Calculated properties

a MgAg(100) (Pm-3m)/CdF₂(111) (Fm-3m) Schottky contact, lattice match 3 was studied in r2SCAN+rVV10 with HSE06 band edges (remark: this method failed a lab check: a barrier's change between two metals on one substrate), where its Schottky barrier to the conduction band equals 0.184 eV and its Schottky barrier to the valence band equals 5.04 eV.
InGaAs₂(001) with a TiGe₂ overlayer was studied in r2SCAN with HSE06 band edges (remark: this method failed a lab check: a barrier's change between two contacts on one III–V crystal; this method failed a lab check: a barrier's change between two nitrides or other such compounds on Si or Ge), where its Schottky barrier to the conduction band equals -0.170 eV and its Schottky barrier to the valence band equals 0.689 eV.
Within r2SCAN+rVV10 with HSE06 band edges, Ir(111)/CuAlO₂(01−12) is found to have a Schottky barrier to the conduction band of 2.15 eV.
Within r2SCAN+rVV10 with HSE06 band edges, a Hf₃Ge₂(111) (P4/mbm)/AlN(10-10) (P6₃mc) Schottky contact (remark: this method failed a lab check: a barrier's change between two metals on one substrate) is found to have a Schottky barrier to the conduction band of 2.06 eV and a Schottky barrier to the valence band of 3.58 eV.
a LaNi₂(110) (Fd-3m)/AlSb(110) (F-43m) Schottky contact was studied in r2SCAN+rVV10 with HSE06 band edges (remark: this method failed a lab check: a barrier's change between two metals on one substrate), where its Schottky barrier to the conduction band equals 0.912 eV and its Schottky barrier to the valence band equals 0.642 eV.
a HfSiS(001) (P4/nmm)/ZnGeAs₂(100) (I-42d) Schottky contact was studied in r2SCAN+rVV10 with HSE06 band edges (remark: this method failed a lab check: a barrier's change between two metals on one substrate), where its Schottky barrier to the conduction band equals 0.753 eV and its Schottky barrier to the valence band equals 0.269 eV.
Within r2SCAN with hybrid band edges, amorphous SiTiO4 on GaN (remark: a learned potential made the glass; this method failed a lab check: barrier for electrons) is found to have a conduction band step from the semiconductor to the insulator of 1.58 eV.
Within r2SCAN+rVV10 with HSE06 band edges, the Tl(10-10)/monolayer PtSe₂ junction (remark: this method failed a lab check: a barrier's change between two contacts, against spectra) is found to have a Schottky barrier to the conduction band of 0.603 eV and a Schottky barrier to the valence band of 1.14 eV.
Within r2SCAN+rVV10 with HSE06 band edges, monolayer Sb2Te3 on Cu(110) (remark: the sheet didn't stay whole; this method failed a lab check: a barrier's change between two contacts, against spectra) is found to have a Schottky barrier to the conduction band of -0.291 eV and a Schottky barrier to the valence band of 1.03 eV.
Within r2SCAN+rVV10 with HSE06 band edges, a PdCu₃(100) (Pm-3m)/CuI(100) (F-43m) Schottky contact, lattice match 2 (remark: this method failed a lab check: a barrier's change between two metals on one substrate) is found to have a Schottky barrier to the conduction band of 2.01 eV and a Schottky barrier to the valence band of 0.542 eV.
Fm-3m Ag(111) on Fm-3m K2Te(111) was studied in r2SCAN+rVV10 with HSE06 band edges (remark: this method failed a lab check: a barrier's change between two metals on one substrate), where its Schottky barrier to the conduction band equals 0.922 eV and its Schottky barrier to the valence band equals 1.86 eV.
Within r2SCAN+rVV10 with HSE06 band edges, Fm-3m Al(100) on I4/mmm SnF4(001) (remark: this method failed a lab check: a barrier's change between two metals on one substrate) is found to have a Schottky barrier to the conduction band of -0.0339 eV and a Schottky barrier to the valence band of 5.58 eV.